Simulation summary

* AlIn$_3$As$_4$ (space group P-43m), substitutional C on the Al site (CAl), atomically ordered alloy, each species in equilibrium with its pure elemental phase: HSE06 hybrid DFT (remark: not checked against measurements) ΔH$_f$ (E$_F$ = E$_{VBM}$ + E$_g$/2) 5.33 eV, favoured charge state with the Fermi energy at the middle of the band gap 1 e, defect formation energy at the valence band maximum (q = +1) 4.81 eV
* rutile titanium dioxide, substitutional La on the Ti site (LaTi), atoms exchanged with reservoirs of the pure elements: r²SCAN with HSE06 band edges (remark: not converged with the cell's size; not checked against measurements) ΔH$_f$ (E$_F$ = E$_{VBM}$ + E$_g$/2) 2.42 eV, favoured charge state with the Fermi energy at the middle of the band gap -1 e